Computed values

Nb5Au2 [I4/mmm]
functional: r2SCAN
states at the Fermi level: 0.92 per eV per atom

Ni3InSn5 [C2/m]
functional: r2SCAN
states at the Fermi level: 0.28 per eV per atom

PtMgTe₂ [No. 71]
functional: r²SCAN+rVV10
states at the Fermi level: 0.12 per eV per atom

SnNp₂F₁₁ [No. 72]
functional: r²SCAN+U
states at the Fermi level: 0.44 per eV per atom

Zr₆SiAs₂ [No. 189]
functional: r2SCAN
states at the Fermi level: 0.28 per eV per atom

In₄RhLa [No. 51]
functional: r2SCAN
states at the Fermi level: 0.30 per eV per atom

InLaGe₂ [No. 105]
functional: r2SCAN
states at the Fermi level: 0.23 per eV per atom

Pt₃Rh₄Mo₂ [No. 12]
functional: r2SCAN
states at the Fermi level: 1.01 per eV per atom

In₈Hg [No. 139]
functional: r2SCAN
states at the Fermi level: 0.43 per eV per atom

CuCa₃Ge₂ [No. 62]
functional: r2SCAN
states at the Fermi level: 0.61 per eV per atom

AgInSn [P1]
functional: r2SCAN
states at the Fermi level: 0.33 per eV per atom

Hf5Fe4Ru [P4/mmm]
functional: r2SCAN
states at the Fermi level: 0.26 per eV per atom

Ga₄IrNi₃ [No. 139]
functional: r2SCAN
states at the Fermi level: 0.42 per eV per atom

ZnNi₆Nb [No. 123]
functional: r2SCAN
states at the Fermi level: 0.51 per eV per atom

AlRu₅Ti₂B₂ [No. 127]
functional: r2SCAN
states at the Fermi level: 0.54 per eV per atom

ZnRh₄B₃ [No. 47]
functional: r2SCAN
states at the Fermi level: 0.27 per eV per atom

IrSr₂O₃ [No. 71]
functional: r2SCAN
states at the Fermi level: 0.25 per eV per atom

CrPt6Zn [P4/mmm]
functional: r2SCAN
states at the Fermi level: 1.20 per eV per atom

CsCl-type tin monotelluride
functional: r²SCAN+rVV10
states at the Fermi level: 0.70 per eV per atom

Cu₂Pd₅Y₃ [No. 127]
functional: r2SCAN
states at the Fermi level: 0.43 per eV per atom

Zr₂Hf₃As₂ [No. 12]
functional: r2SCAN
states at the Fermi level: 0.71 per eV per atom

ordered Ba₀.₅Ca₀.₅Au [No. 194]
functional: r2SCAN
states at the Fermi level: 0.40 per eV per atom

Al₅Fe₆ [No. 12]
functional: r2SCAN
states at the Fermi level: 0.39 per eV per atom

Ga₂MoV₃C₂ [No. 156]
functional: r2SCAN
states at the Fermi level: 0.52 per eV per atom